formula  space group  method  result
K2Nd2IrO7  R-3c  r2SCAN  avg. Bader charge (K) 0.85 e; avg. Bader charge (Nd) 2.19 e; avg. Bader charge (Ir) 2.22 e; avg. Bader charge (O) -1.18 e
Sr2GeAsN  P21/m  r2SCAN  avg. Bader charge (Sr) 1.43 e; avg. Bader charge (Ge) 0.25 e; avg. Bader charge (As) -1.31 e; avg. Bader charge (N) -1.80 e
LaO2  P-1  r2SCAN  avg. Bader charge (La) 2.12 e; avg. Bader charge (O) -1.06 e
La4CoAg  C2/c  r2SCAN  avg. Bader charge (La) 0.74 e; avg. Bader charge (Co) -1.43 e; avg. Bader charge (Ag) -1.54 e
La6MnBi2  P-62m  r2SCAN+rVV10  avg. Bader charge (La) 0.87 e; avg. Bader charge (Mn) -1.69 e; avg. Bader charge (Bi) -1.76 e
LaBi3  Cmcm  r2SCAN+rVV10  avg. Bader charge (La) 1.39 e; avg. Bader charge (Bi) -0.46 e
La2Ir4InGa3  P-4m2  r2SCAN  avg. Bader charge (La) 1.67 e; avg. Bader charge (Ir) -1.28 e; avg. Bader charge (In) 0.53 e; avg. Bader charge (Ga) 0.41 e
Li4Tb3BiS8  R-3m  r2SCAN  avg. Bader charge (Li) 0.91 e; avg. Bader charge (Tb) 1.95 e; avg. Bader charge (Bi) 1.39 e; avg. Bader charge (S) -1.36 e
LuOs2Si2  I4/mmm  r2SCAN  avg. Bader charge (Lu) 1.78 e; avg. Bader charge (Os) -1.62 e; avg. Bader charge (Si) 0.73 e
La4Ag3Au  Pmm2  r2SCAN  avg. Bader charge (La) 1.35 e; avg. Bader charge (Ag) -1.26 e; avg. Bader charge (Au) -1.61 e
YbCuW2O8  P2/c  r2SCAN  avg. Bader charge (Yb) 2.11 e; avg. Bader charge (Cu) 1.05 e; avg. Bader charge (W) 3.08 e; avg. Bader charge (O) -1.16 e
KNaS2  P-62m  r2SCAN+rVV10  avg. Bader charge (K) 0.79 e; avg. Bader charge (Na) 0.87 e; avg. Bader charge (S) -0.83 e
5H-CaAlSi  P-6m2  r2SCAN  avg. Bader charge (Ca) 1.36 e; avg. Bader charge (Al) 1.18 e; avg. Bader charge (Si) -2.54 e
Sc2Ni12As7  P-6  r2SCAN  avg. Bader charge (Sc) 1.60 e; avg. Bader charge (Ni) 0.05 e; avg. Bader charge (As) -0.54 e
TiRu3Be8  P3m1  r2SCAN  avg. Bader charge (Ti) 1.39 e; avg. Bader charge (Ru) -2.30 e
Mn22SiC6  Fm-3m  r2SCAN  avg. Bader charge (Mn) 0.43 e; avg. Bader charge (Si) -0.58 e; avg. Bader charge (C) -1.47 e